According to r²SCAN on HSE06 geometries, the C-Ca pair (CN–CaAl) in aluminum nitride (charge -1, spin 1/2, about C3v symmetry, nucleus: Al with 3 N at 1.89 to 1.90 Å and 1 C at 1.92 Å, 1.92 Å from the atom with the most spin, mean of 3 alike) (remark: the isotropic part lacks core polarization) has an isotropic ²⁷Al HFCC of -35.8 MHz and a ²⁷Al anisotropic hyperfine constant b (A∥ = a + 2b) of 0.94 MHz.
At the HSE06 level, substitutional Au on the Al site (AuAl) in corundum (aluminum oxide) (charge 0, spin 1, about C3 symmetry, nucleus: Al with 6 O at 1.82 to 1.99 Å, 3.25 Å from the atom with the most spin, mean of 3 alike) (remark: the isotropic part lacks core polarization) shows an isotropic ²⁷Al HFCC of -2.37 MHz and a ²⁷Al anisotropic hyperfine constant b (A∥ = a + 2b) of 0.38 MHz.